crystal	space group	system	method	atomic volume [A^3/atom]
Pb₂Sn₂HgS₅	Cm	+0.75% biaxial strain in the (010) plane	MACE-MPA-0 (machine-learned potential)	26.7
BaMgLi₂V₂O₈	P3̄	-	DFT-HSE06	12.1